Computed values

Ca6AuZn5 (Cmmm), (010) surface, 15.3 Å film / DFT (PBEsol) / density of states N(E) averaged over approximately EF ± 0.2 eV: 0.764 states/eV per atom
MgLa2Co2 (Immm), (010) surface plane, t_film = 8.6 Å / HSE06 hybrid DFT / density of states N(E) averaged over approximately EF ± 0.2 eV: 0.588 states/eV per atom
Mg4GaSn5 (P4/mmm), (110) surface plane, t_film = 4.7 Å / HSE06 hybrid DFT / density of states N(E) averaged over approximately EF ± 0.2 eV: 0.330 states/eV per atom
YSc2Al (P4mm), (110) surface plane, t_film = 7.0 Å / r2SCAN meta-GGA / density of states N(E) averaged over approximately EF ± 0.2 eV: 1.393 states/eV per atom
NbPd2 (I4/mmm), (100) surface plane, t_film = 8.4 Å / r2SCAN+D3(BJ) / density of states N(E) averaged over approximately EF ± 0.2 eV: 0.821 states/eV per atom
LaZnAsN (R3m) / HSE06 hybrid DFT / density of states N(E) averaged over approximately EF ± 0.2 eV: 0.580 states/eV per atom / Fermi-surface average of vF: 3.545 10⁵ m/s
Zr3Ag5, (110)-oriented film, ~7 Å thick, outermost Ag replaced by Mg / r2SCAN meta-GGA / density of states N(E) averaged over approximately EF ± 0.2 eV: 0.758 states/eV per atom
IrPt (R-3m), (10-11) surface plane, t_film = 7.1 Å / optB88-vdW / density of states N(E) averaged over approximately EF ± 0.2 eV: 1.487 states/eV per atom
MgTbNi (Cmcm) / DFT (PBEsol) / density of states N(E) averaged over approximately EF ± 0.2 eV: 2.840 states/eV per atom / spin polarization ratio near the Fermi energy: -75.94 % / maximum site-projected spin moment: 5.909 μ_B
La2Rh2In (P4/mbm), (100) surface plane, t_film = 11.4 Å / MS-B86bl / density of states N(E) averaged over approximately EF ± 0.2 eV: 0.572 states/eV per atom
Sr4In2Ga, (10-11)-oriented film, ca. 14 Å thick, in the ordered crystal's own setting, outermost Sr sites occupied by Ca / HSE06 hybrid DFT / density of states N(E) averaged over approximately EF ± 0.2 eV: 0.759 states/eV per atom
Pt3Au2, (0001)-oriented film, ~12 Å thick ({111} of the parent cubic lattice), outermost Pt replaced by Pd / PBEsol+SOC / density of states N(E) averaged over approximately EF ± 0.2 eV: 0.894 states/eV per atom
SbSe2 (R-3m), freestanding sheet, 2 layers thick / DFT-LDA / density of states N(E) averaged over approximately EF ± 0.2 eV: 0.635 states/eV per atom
Hf3Ni2Si4 (C2/m), (010) surface plane, t_film = 7.8 Å / r2SCAN meta-GGA / density of states N(E) averaged over approximately EF ± 0.2 eV: 0.433 states/eV per atom
YRhNiB2C (I-4m2), (100) surface plane, t_film = 5.4 Å / r2SCAN meta-GGA / density of states N(E) averaged over approximately EF ± 0.2 eV: 0.379 states/eV per atom
Ti2Pt (I4/mmm), (100) surface plane, t_film = 11.0 Å / MS-PBEl / density of states N(E) averaged over approximately EF ± 0.2 eV: 0.811 states/eV per atom
Hf4C2AsS (P-6m2), (11-20) surface, 6.7 Å film / BEEF-vdW / density of states N(E) averaged over approximately EF ± 0.2 eV: 0.387 states/eV per atom
Ru2IrCo (P-6m2) / DFT (PBEsol) / density of states N(E) averaged over approximately EF ± 0.2 eV: 1.000 states/eV per atom / spin polarization ratio near the Fermi energy: -1.64 % / modulus of rigidity (Hill average): 167.1 GPa / Young's modulus (Voigt–Reuss–Hill average): 428.5 GPa / elastic stiffness constant C11: 589.2 GPa / elastic stiffness constant C12: 206.3 GPa
La2Ni2GeSi (P-6m2), (11-20) surface plane, t_film = 6.1 Å / DFT (PBEsol) / density of states N(E) averaged over approximately EF ± 0.2 eV: 1.144 states/eV per atom
BaPt2Al2 (P4/nmm), (100) surface plane, t_film = 6.6 Å / MS1 (remark: doubtful) / density of states N(E) averaged over approximately EF ± 0.2 eV: 0.375 states/eV per atom
ZrCuSn (Pnma), (010) surface plane, t_film = 8.6 Å / DFT-LDA / density of states N(E) averaged over approximately EF ± 0.2 eV: 0.661 states/eV per atom
RhSb, (001) film, about 10 Å thick, with Ge for the outermost Sb / r2SCAN meta-GGA (remark: doubtful) / density of states N(E) averaged over approximately EF ± 0.2 eV: 0.502 states/eV per atom
AlB2-type TiB2 (P6/mmm), (10-11) surface plane, t_film = 8.1 Å / HSE12s / density of states N(E) averaged over approximately EF ± 0.2 eV: 0.150 states/eV per atom
AuBi2Te (R-3m), (11-20) surface plane, t_film = 4.2 Å / r2SCAN meta-GGA / density of states N(E) averaged over approximately EF ± 0.2 eV: 0.404 states/eV per atom
La3In2Ge, (10-10)-oriented film, ca. 9 Å thick, in the ordered crystal's own setting, outermost In sites occupied by Al / DFT (PBEsol) / density of states N(E) averaged over approximately EF ± 0.2 eV: 0.892 states/eV per atom
PtB, (11-20) film, about 9 Å thick, with Pd for the outermost Pt / vdW-DF2 (remark: doubtful) / density of states N(E) averaged over approximately EF ± 0.2 eV: 0.294 states/eV per atom
YPtAg, (010) film, about 14 Å thick (on the ordered crystal's own axes) / r2SCAN meta-GGA / density of states N(E) averaged over approximately EF ± 0.2 eV: 0.445 states/eV per atom
TiFe2Co5 (I4/mmm), (100) surface plane, t_film = 7.7 Å / r2SCAN meta-GGA (remark: doubtful) / density of states N(E) averaged over approximately EF ± 0.2 eV: 0.618 states/eV per atom / spin polarization ratio near the Fermi energy: -25.00 % / maximum site-projected spin moment: 3.182 μ_B
NbAu2 (I4/mmm), (001) surface, 6.0 Å film / r2SCAN meta-GGA (remark: doubtful) / density of states N(E) averaged over approximately EF ± 0.2 eV: 1.130 states/eV per atom
Sc5Cu4Al, (101)-oriented film, ~13 Å thick ({510} of the parent cubic lattice), outermost Cu replaced by Ag / HSE06 hybrid DFT / density of states N(E) averaged over approximately EF ± 0.2 eV: 0.481 states/eV per atom / spin polarization ratio near the Fermi energy: -3.48 % / maximum site-projected spin moment: 0.269 μ_B
Ti2Fe (I4/mmm), (110) surface plane, t_film = 10.4 Å / DFT-LDA / density of states N(E) averaged over approximately EF ± 0.2 eV: 0.957 states/eV per atom
Pd2Ni (I4/mmm), (100) surface plane, t_film = 4.1 Å / DFT (PBEsol) / density of states N(E) averaged over approximately EF ± 0.2 eV: 1.750 states/eV per atom / spin polarization ratio near the Fermi energy: -68.22 % / maximum site-projected spin moment: 1.056 μ_B